Calculated properties

Calculations on rhombohedral WHfC<sub>2</sub> (R-3m) with rSCAN (remark: doubtful: it includes the strain energy of another functional's geometry) yield an energy of formation of -0.60 eV/atom.
Calculations on ScIn2GaN4 (Cm) (at 7.5 GPa) with DFT (PBEsol) yield a lattice constant a of 12.33 Å, a lattice constant b of 3.376 Å, a lattice constant c of 5.848 Å, a density of 6.177 g/cm³ and a mean distance to the nearest neighbour of 2.007 Å.
Calculations on SnSi3Ge4 (R3m) (-1.2% biaxial strain in the (10-10) plane) with SevenNet-0 (machine-learned potential) yield an energy relative to the unstrained cell of 1.951 meV/atom and a mean in-plane stress, positive in tension of -1.121 GPa.
Calculations on orthorhombic Co<sub>4</sub>WTi (Pmma) with PET-OMat-S (machine-learned potential) yield a shear modulus (Hill average) of 116.2 GPa, a Young's modulus (Hill average) of 294.4 GPa, a Poisson's ratio (Hill average) of 0.268, a longitudinal speed of sound in a polycrystal of 5.850 km/s, a transverse speed of sound in a polycrystal of 3.296 km/s and an elastic Debye temperature of 475.5 K.
Calculations on antiperovskite Ca<sub>3</sub>GeN with MS2 yield an energy of formation of -0.74 eV/atom.
With r2SCAN meta-GGA, we obtain for trigonal ordered In<sub>0.5</sub>Ga<sub>0.5</sub>P (P3m1) ((0001)-plane biaxial strain: -4.5%) a volume of 21.4 Å³/atom.
With DFT (PBEsol), we obtain for CuPt-ordered Ga2AsSb (R3m) a volume of 25.6 Å³/atom.
With DFT (PBEsol), we obtain for tetragonal NiFeO<sub>2</sub> (P4/mmm) ((001)-plane biaxial strain: -0.75%) a calculated band gap of 0.00 eV.